DFT results

Within ωB97X-D3(BJ), gaseous Mo(CO)5(NMe3)⁺ (doublet, cation of: pentacarbonyl(trimethylamine)molybdenum) is found to have a shortest distance from the central molybdenum atom to a ligand carbon atom of 2.071 angstrom, a max. central atom-ligand distance d(Mo-C) of 2.100 angstrom, a Mo–N distance of 2.306 angstrom, a minimum bond angle θ(C–Mo–C) of 84 °, a maximum C–Mo–C valence angle of 176 ° and a smallest ∠(C–Mo–N) of 91 °.